Computed values

According to DFT (LDA), ordered Sc0.5Ga0.5N(11-20) (P3m1) (10.1 Å thick) has an ionisation energy of 4.68 eV.

According to DFT-PBE, Al3InN6Sc2(10-10) (P31m) (14.8 Å thick) has an ionisation energy of 4.25 eV.

At the DFT-PBEsol level, ordered PbSe0.75Te0.25(100) (C2/m) (14.3 Å thick) (remark: doubtful: the cells may differ in a second way, such as a distortion that only some of them made, so their differences needn't come from the stated change) shows an ionisation energy of 5.31 eV.

According to DFT-PBE, the (010) surface of Sb2SeTe2 (Cm) (4.2 Å film) has an ionisation energy of 4.98 eV.

According to DFT (r2SCAN), OTe2Y2(11-20) (P-6m2) (6.0 Å thick) has an ionisation energy of 4.46 eV.

At the optB88-vdW level, a two-dimensional (2D) nanosheet of CdI2-type hafnium disulphide (2-layer slab) shows an ionisation energy of 6.72 eV.

At the DFT-PBE level, B1 barium sulphide(110) (6.8 Å thick) shows an ionisation energy of 3.47 eV. Experiment gives BaS (cubic, Fm-3m) an ionisation energy of 4.9 eV (298 K, photoelectric threshold).

According to DFT-PBEsol, the (100) surface of Si5C3Ge2 (C2) (15.3 Å film) has an ionisation energy of 4.72 eV.

At the PBE+D3(BJ) level, a sheet of beta-PbO (Pbcm) (1 layer) shows an ionisation energy of 4.73 eV.

According to DFT (LDA), magnesia(110) (Fm-3m) (8.9 Å thick) has an ionisation energy of 4.98 eV. When MgO (Fm-3m) is measured, the ionisation energy is 6.7 eV (MIES).

At the HSE06@PBE level, AlGaInN3(010) (Cm) (4.9 Å thick) shows an ionisation energy of 5.87 eV.

According to PBE0@PBE, GaInO3(0001) (R-3) (9.5 Å thick) has an ionisation energy of 7.98 eV.

According to r²SCAN+D4, the (10-11) surface of SrZn2Sb2 (P-3m1) (13.8 Å film) has an ionisation energy of 4.35 eV.

At the DFT-PBEsol level, ordered SrHf0.5Ti0.5O3(100) (I4/m) (5.6 Å thick) shows an ionisation energy of 5.40 eV.

At the hybrid DFT (HSE06) level, a two-dimensional (2D) nanosheet of GaS3Sb3SeTe2 (remark: doubtful) shows an ionisation energy of 5.14 eV.

According to PBE+D3(BJ), a two-dimensional (2D) nanosheet of SSeW (P-3m1) (2-layer slab) has an ionisation energy of 5.58 eV.